DFT results

1. Al3PdBa (Cmcm, No. 63): r2SCAN average volume of barium atoms by Bader partitioning 25.5 Å³, average volume of palladium atoms by Bader partitioning 31.2 Å³, average volume of aluminum atoms by Bader partitioning 18.3 Å³
2. MoPb2RbF8 (P2/m, No. 10): r²SCAN+U average volume of rubidium atoms by Bader partitioning 23.6 Å³, average volume of lead atoms by Bader partitioning 21.9 Å³, average volume of molybdenum atoms by Bader partitioning 13.1 Å³, average volume of fluorine atoms by Bader partitioning 14.8 Å³
3. Hf2CaSrO6 (Pmc2_1, No. 26): r2SCAN average volume of strontium atoms by Bader partitioning 15.9 Å³, average volume of calcium atoms by Bader partitioning 12.1 Å³, average volume of hafnium atoms by Bader partitioning 9.8 Å³, average volume of oxygen atoms by Bader partitioning 14.0 Å³
4. PuCr4Se8 (R-3m, No. 166): r2SCAN average volume of chromium atoms by Bader partitioning 10.6 Å³, average volume of plutonium atoms by Bader partitioning 20.6 Å³, average volume of selenium atoms by Bader partitioning 29.7 Å³
5. Ir3Ru3W2 (Pm, No. 6): r2SCAN average volume of tungsten atoms by Bader partitioning 12.5 Å³, average volume of ruthenium atoms by Bader partitioning 13.7 Å³, average volume of iridium atoms by Bader partitioning 15.9 Å³
6. InZnLaSe3 (Pnma, No. 62): r²SCAN+rVV10 average volume of lanthanum atoms by Bader partitioning 22.1 Å³, average volume of zinc atoms by Bader partitioning 13.9 Å³, average volume of indium atoms by Bader partitioning 27.5 Å³, average volume of selenium atoms by Bader partitioning 31.7 Å³
7. ZnNi6Ti5 (Immm, No. 71): r2SCAN average volume of titanium atoms by Bader partitioning 9.7 Å³, average volume of nickel atoms by Bader partitioning 15.8 Å³, average volume of zinc atoms by Bader partitioning 14.7 Å³
8. LaPdCu4 (F-43m): r2SCAN average volume of lanthanum atoms by Bader partitioning 18.8 Å³, average volume of palladium atoms by Bader partitioning 19.7 Å³, average volume of copper atoms by Bader partitioning 13.4 Å³
9. ThAuNaTe3 (Cmcm, No. 63): r²SCAN+rVV10 average volume of sodium atoms by Bader partitioning 10.9 Å³, average volume of gold atoms by Bader partitioning 26.2 Å³, average volume of thorium atoms by Bader partitioning 23.0 Å³, average volume of tellurium atoms by Bader partitioning 41.4 Å³
10. Cs2HgPuBr6 (Pmmn): r²SCAN+U average volume of cesium atoms by Bader partitioning 40.8 Å³, average volume of mercury atoms by Bader partitioning 43.7 Å³, average volume of plutonium atoms by Bader partitioning 19.2 Å³, average volume of bromine atoms by Bader partitioning 41.3 Å³
11. Cu2Ni5La4 (P2/m, No. 10): r2SCAN average volume of lanthanum atoms by Bader partitioning 22.2 Å³, average volume of nickel atoms by Bader partitioning 18.1 Å³, average volume of copper atoms by Bader partitioning 18.9 Å³
12. Pd2CuZn3 (P-3m1): r2SCAN average volume of palladium atoms by Bader partitioning 16.9 Å³, average volume of copper atoms by Bader partitioning 12.7 Å³, average volume of zinc atoms by Bader partitioning 11.5 Å³
13. VSbSe4 (C2/m, No. 12): r²SCAN+rVV10 average volume of vanadium atoms by Bader partitioning 10.3 Å³, average volume of antimony atoms by Bader partitioning 18.1 Å³, average volume of selenium atoms by Bader partitioning 29.4 Å³
14. CoW (R-3m, No. 166): r2SCAN average volume of tungsten atoms by Bader partitioning 14.9 Å³, average volume of cobalt atoms by Bader partitioning 10.9 Å³
15. VMgCaF6 (P-31c, No. 163): r²SCAN+U average volume of calcium atoms by Bader partitioning 12.0 Å³, average volume of magnesium atoms by Bader partitioning 4.4 Å³, average volume of vanadium atoms by Bader partitioning 10.5 Å³, average volume of fluorine atoms by Bader partitioning 15.0 Å³
16. Co5CaAs3 (Cmcm, No. 63): r2SCAN average volume of calcium atoms by Bader partitioning 13.6 Å³, average volume of cobalt atoms by Bader partitioning 12.1 Å³, average volume of arsenic atoms by Bader partitioning 18.2 Å³
17. Ti2Se3 (Cc, No. 9): r2SCAN average volume of titanium atoms by Bader partitioning 10.1 Å³, average volume of selenium atoms by Bader partitioning 27.1 Å³
18. HfAgRbTeSe2 (P2_1/m, No. 11): r²SCAN+rVV10 average volume of rubidium atoms by Bader partitioning 27.3 Å³, average volume of silver atoms by Bader partitioning 20.2 Å³, average volume of hafnium atoms by Bader partitioning 13.8 Å³, average volume of tellurium atoms by Bader partitioning 40.3 Å³, average volume of selenium atoms by Bader partitioning 33.1 Å³
19. InAuS2 (P2/c, No. 13): r2SCAN average volume of gold atoms by Bader partitioning 26.9 Å³, average volume of indium atoms by Bader partitioning 15.3 Å³, average volume of sulfur atoms by Bader partitioning 24.1 Å³
20. La2Ni4SnSb3 (P-4m2): r2SCAN average volume of lanthanum atoms by Bader partitioning 22.1 Å³, average volume of nickel atoms by Bader partitioning 15.5 Å³, average volume of tin atoms by Bader partitioning 21.7 Å³, average volume of antimony atoms by Bader partitioning 24.5 Å³
21. Zn9Ni4La11 (Cmmm, No. 65): r2SCAN average volume of lanthanum atoms by Bader partitioning 24.5 Å³, average volume of nickel atoms by Bader partitioning 19.8 Å³, average volume of zinc atoms by Bader partitioning 25.2 Å³
22. PuSr2Cl8 (C2/m, No. 12): r²SCAN+U average volume of strontium atoms by Bader partitioning 19.1 Å³, average volume of plutonium atoms by Bader partitioning 18.1 Å³, average volume of chlorine atoms by Bader partitioning 33.0 Å³
23. PdMo2V3 (P4/mmm, No. 123): r2SCAN average volume of vanadium atoms by Bader partitioning 10.7 Å³, average volume of molybdenum atoms by Bader partitioning 17.6 Å³, average volume of palladium atoms by Bader partitioning 19.1 Å³
24. Sn3Zr5O (P6_3/mcm, No. 193): r2SCAN average volume of zirconium atoms by Bader partitioning 16.1 Å³, average volume of tin atoms by Bader partitioning 28.4 Å³, average volume of oxygen atoms by Bader partitioning 11.9 Å³